{"formula": "monoclinic Sc4Pb5Ge3 (scandium lead germanide)", "sg": "Cm, monoclinic", "xc": "optPBE-vdW", "average volume per atom [Å3/atom]": 23.9}